Simulation summary

HSE06 on r²SCAN geometries run on amorphous-phase In2O3, In atom (bonded to 6 O; 3.83 Å from the defect) at an O vacancy (charge +2; the missing O was bonded to 3 In; nearest metals In at 2.5 Å, In at 2.9 Å, In at 3.2 Å, In at 3.6 Å and In at 3.8 Å) (remark: such values missed their lab check, which had only other elements; a learned potential made the glass; includes a lasting rearrangement of the glass) finished: C_Q (e²qQ/h) of ¹¹⁵In = -58 MHz
r²SCAN run on amorphous In-Ga oxide (In:Ga = 1:1), In atom (bonded to 5 O; 2.62 Å from the defect) at an O vacancy holding two H (charge 0; as two H on metals; the missing O was bonded to 1 In and 2 Ga; nearest metals Ga at 1.9 Å, Ga at 2.0 Å, In at 2.2 Å, In at 3.5 Å and Ga at 3.7 Å) (remark: such values missed their lab check, which had only other elements; a learned potential made the glass) finished: C_Q (e²qQ/h) of ¹¹⁵In = -274 MHz, quadrupolar asymmetry = 0.52